Within HSE06, triclinic C8H12Br2O in #2 is found to have a calculated least direct gap of 5.90 eV and a calculated band gap with spin-orbit coupling of 5.86 eV.
Within HSE06, HfTcRuSb in F-43m is found to have a calculated least direct gap of 0.23 eV, a calculated band gap with spin-orbit coupling of 0.21 eV and a calculated least direct gap with spin-orbit coupling of 0.21 eV.
Within HSE06, tetragonal ordered BaHf0.5Ti0.5O3 in #99 is found to have a calculated least direct gap of 4.10 eV, a calculated band gap with spin-orbit coupling of 4.05 eV and a calculated least direct gap with spin-orbit coupling of 4.09 eV. When BaHf0.5Ti0.5O3 (alloy, amorphous) is measured, the optical gap is 4.6 eV (film, direct allowed transition fit, spectroscopic ellipsometry).
WMoSe3S in P3m1 was studied in r2SCAN+rVV10, where its calculated least direct gap equals 0.50 eV and its calculated band gap with spin-orbit coupling equals 0.30 eV.
Within GW (G0W0@r2SCAN), monoclinic Ag2HgSiSe2S2 in #5 is found to have a calculated least direct gap of 1.48 eV, a quasiparticle weight at valence top of 0.75, a quasiparticle weight at conduction bottom of 0.78, a calculated band gap with spin-orbit coupling of 1.31 eV and a calculated least direct gap with spin-orbit coupling of 1.44 eV.
Within HSE06, Cs2CoPd2S4 in Fmmm is found to have a calculated least direct gap of 2.11 eV.
trigonal HgGeS in #156 was studied in HSE06, where its calculated least direct gap equals 1.70 eV, its calculated band gap with spin-orbit coupling equals 0.94 eV and its calculated least direct gap with spin-orbit coupling equals 1.64 eV.
Within HSE06, tetragonal Ba2EuReO6 in #87 is found to have a calculated least direct gap of 0.42 eV.
Within HSE06, monoclinic Ba(IO3)2·H2O in #15 is found to have a calculated least direct gap of 5.27 eV, a calculated band gap with spin-orbit coupling of 5.17 eV and a calculated least direct gap with spin-orbit coupling of 5.22 eV.
Within r2SCAN+rVV10, tetragonal BaPbTeSe in #123 is found to have a calculated least direct gap of 1.31 eV and a calculated band gap with spin-orbit coupling of 0.28 eV.
Within r2SCAN+rVV10, monoclinic Na3NdTm2Te6 in #12 (remark: 4f levels left out) is found to have a calculated least direct gap of 2.06 eV, a calculated band gap with spin-orbit coupling of 1.14 eV and a calculated least direct gap with spin-orbit coupling of 1.92 eV.
Li8CoO6 in P63cm was studied in HSE06, where its calculated least direct gap equals 2.68 eV.
triclinic Bi3TaO7 in #2 was studied in GW (G0W0@r2SCAN), where its calculated least direct gap equals 4.16 eV, its quasiparticle weight at valence top equals 0.77, its quasiparticle weight at conduction bottom equals 0.81, its calculated band gap with spin-orbit coupling equals 3.56 eV and its calculated least direct gap with spin-orbit coupling equals 3.66 eV.
Sr4RhO6 in R-3c was studied in HSE06, where its calculated least direct gap equals 1.47 eV.
monoclinic Au3O2(CO3)2 in #14 was studied in HSE06, where its calculated least direct gap equals 1.12 eV and its calculated band gap with spin-orbit coupling equals 1.06 eV.
Within HSE06, triclinic C22H28Cd2Cl2N4O6 in #2 is found to have a calculated least direct gap of 4.64 eV and a calculated band gap with spin-orbit coupling of 4.64 eV.